| compound | space group | theory | volume scaling exponent of the magnetic moment | bulk modulus −V(∂P/∂V) [GPa] |
|---|---|---|---|---|
| Mn4(PO4)3 | #9 | r2SCAN+U | 0.05 | 101 |
| VRh3Al2 | #123 | r2SCAN | 3.40 | 214 |
| MnFe3P4 | #6 | r2SCAN | 2.99 | 155 |
| Ni3MoO4(TeO3)2 | #19 | r2SCAN+U | 0.03 | 52.1 |